First-principles data

SrZnGa₂Sn(100) surface (Imm2, #44), t_film = 4.5 Å
functional: PBEsol
specific surface energy: 0.71 J m⁻²

PbSn₄SeTe₄(100) surface (I4/mmm, #139), t_film = 4.4 Å
functional: r2SCAN
specific surface energy: 0.18 J m⁻²

Ge₅Te₆(110) surface (C2/m, #12), t_film = 5.8 Å
functional: r2SCAN
specific surface energy: 0.15 J m⁻²

Ba₃CrN₃(0001) surface (P6₃/m, #176), t_film = 5.4 Å
functional: WC
remark: doubtful: it includes the strain energy of another functional's geometry
specific surface energy: 0.62 J m⁻²

SrPb₂F₆(110) surface (Immm, #71), t_film = 10.1 Å
functional: mBEEF
remark: doubtful: it includes the strain energy of another functional's geometry
specific surface energy: 0.31 J m⁻²

ordered Mg₀.₇₅Zn₀.₂₅Au(110) surface (P4/mmm, #123), t_film = 11.5 Å
functional: r2SCAN
specific surface energy: 0.90 J m⁻²

AuAgIn(100) surface (I4mm, #107), t_film = 10.7 Å
functional: r²SCAN+SOC
remark: doubtful: it includes the strain energy of another functional's geometry
specific surface energy: 0.80 J m⁻²

IrZnGa(10-10) surface (P-62m, #189), t_film = 14.4 Å
functional: HSE06
remark: doubtful: it includes the strain energy of another functional's geometry
specific surface energy: 1.47 J m⁻²